Crystal & Theory & Distance to the nearest C atom (at the easiest hop's saddle) [Å] & Height above the clean surface's outermost atom (at the easiest hop's saddle) [Å] & Bader charge (at the easiest hop's saddle) [e] & Magnitude of its Hirshfeld spin moment (at the easiest hop's saddle) [μB] \\
\hline
isolated platinum atom adsorbed on the graphene basal plane & r2SCAN+rVV10 & 2.02 & 2.17 & 0.03 & 0.00 \\
single Co adatom on uncoated TiC(100) & r2SCAN+rVV10 & 1.86 & 1.67 & 0.30 & 1.89 \\